DFT results

Compound	Symmetry	Case	Theory	Volume per atom [Å³/atom]
Ru2Co2PtAl5	P4mm	+2.4% uniaxial strain along [001]	MACE-MPA-0 (machine-learned potential)	13.1
AsBrCu2	P3m1	ε_[11-20] = -3%, uniaxial	PBEsol	19.7